DFT results

optPBE-vdW predicts that SrCu2As2(100) surface [P4/nmm] (slab thickness = 4.2 Å) (remark: doubtful: it includes the strain energy of another functional's geometry) has a surface energy of 0.75 J/m^2.
optB88-vdW predicts that Ge substituting for Al in ScNiAl [P31m] (1 in 9) has a density of states within about 0.4 eV of the Fermi energy of 0.668 states/eV per atom.
EV93 predicts that a substitutional phosphorus impurity at the selenium site (P(Se)) in Hf2N2Se [Immm] (site fraction 1/5) has a net magnetic moment of the simulation cell (spin only) of 0.996 Bohr magnetons and a largest single-site spin moment (m_max) of 0.319 Bohr magnetons.
PBEsol gives YbCuSb(11-20) surface [P63mc] (slab thickness = 4.5 Å) a mean nearest-neighbour (NN) spacing of 2.682 Å, a vertical distance between the film's topmost and bottommost nuclei of 2.756 Å and a smallest interatomic separation of 2.602 Å.
r²SCAN gives Cr2Mn3Al [P4/mmm] a compression modulus of 251 GPa.
rMS-RPBEl gives neutral antisite sodium on the barium sublattice (Na(Ba)) (site 1 of 2) in NaBa3Ta2O9 [P-3m1] (30 atoms/cell) a density of states within about 0.4 eV of the Fermi energy of 0.685 states/eV per atom.
PET-OMat-S (machine-learned potential) gives ZrNb3CN3 [P3m1] an E_f of -1.10 eV/atom.
r²SCAN predicts that Si4CGe3 [P-4m2] has a density of states within about 0.4 eV of the Fermi energy of 0.063 states/eV per atom.
r²SCAN+rVV10 gives a substitutional selenium impurity at the oxygen site (Se(O)) in quadruple perovskite CaMn3V4O12 (site fraction 1/24) an energy of substitution of 5.78 eV.
PET-OMat-S (machine-learned potential) predicts that Ni3Al2AgCu9 [Cm] has a G_H of 46.42 GPa, a Young's modulus E in the Hill approximation of 125.4 GPa, a highest Γ-point phonon frequency of the simulation cell of 391.3 1/cm, an enthalpy of mixing ΔH_mix from the R3m end members NiAgCu3 and NiAlCu3 of -16.67 meV per atom, a Poisson's ratio from the Hill-averaged bulk and shear moduli of 0.350 and a polycrystalline longitudinal elastic wave velocity v_l of 4.972 km s⁻¹.
HSE06 predicts that La3AuS6(110) surface [P-1] (slab thickness = 10.7 Å) (remark: doubtful: the cells may differ in a second way, such as a distortion that only some of them made, so their differences needn't come from the stated change) has an ionization energy of 5.91 eV.
r²SCAN+rVV10 gives Mo substituting for Zn in stannite Cu2ZnGeS4 [I-42m] (1 in 5) a net magnetic moment of the simulation cell (spin only) of 2 Bohr magnetons and a largest single-site spin moment (m_max) of 1.036 Bohr magnetons.
PBEsol predicts that Cu5Zn6 [Immm] has a lattice parameter a of 3.966 Å, a length of lattice vector b of 6.220 Å and a c-axis length of 11.44 Å.
r²SCAN gives a neutral zirconium vacancy (V(Zr)) (next to 3 C and 3 N) in Hf2Zr3C2N3 [Cm] (30 atoms/cell) a density of states within about 0.4 eV of the Fermi energy of 0.214 states/eV per atom.
r²SCAN gives a substitutional magnesium impurity at the aluminum site (Mg(Al)) (site 2 of 4) in Ga2Al4AsSb5 [P3m1] (site fraction 1/16) (remark: doubtful: the moment doesn't fit the electron count, so bands are partly filled on this k-mesh) a computed largest E_g near the Fermi energy of 0.415 eV and a computed energy gap between occupied and unoccupied states of 0.000 eV.
PBEsol gives a neutral Co vacancy (next to 6 Co, 3 Ni and 3 Pd) in Co3PdNi2 [P-6m2] (54-atom cell) (remark: doubtful) a net magnetic moment of the simulation cell (spin only) of 58.79 Bohr magnetons.
HSE06+D3 gives ordered ZrS1.75Se0.25 [Cm] a lattice parameter a of 12.14 Å, a length of lattice vector b of 7.348 Å, a c-axis length of 8.802 Å, a mass density of 3.910 g/cc, a mean nearest-neighbour (NN) spacing of 2.562 Å and a conventional-cell β of 133.7 °.
HSE06 predicts that a neutral oxygen interstitial defect (O(i)) in La4RhPd [P4/mcc] (24-atom cell, chemical potentials of the pure elements) (remark: doubtful: it includes the strain energy of another functional's geometry) has a formation energy of -4.90 eV.
LDA predicts that a substitutional niobium impurity at the zinc site (Nb(Zn)) in ilmenite-type zinc metastannate [R-3] (site fraction 1/8) (remark: doubtful: it includes the strain energy of another functional's geometry) has an energy of substitution of -0.10 eV.
r²SCAN predicts that the (100) surface of Hf2NiZnN [P4/nmm] (11.9 Å film) has a density of states within about 0.2 eV of the Fermi energy of 0.457 states/eV per atom.
r²SCAN+D3(BJ)-ATM gives a two-dimensional crystal of Nb2Te [P4/nmm] (thickness 1 layer) a work function φ of 3.87 eV.
PET-OMat-S (machine-learned potential) gives Y2Co2Ga [P4/mbm] a volume per atom of 18.5 Å3/atom.
rVV10 predicts that ZrSn2SSe5 [Cm] has a density of states within about 0.4 eV of the Fermi energy of 0.247 states/eV per atom.
PET-OMat-S (machine-learned potential) gives the (0001) surface plane of NpI3 (neptunium triiodide) [P63/m] (slab thickness = 6.8 Å) (remark: not the ground state) a surface energy of 0.25 J/m^2.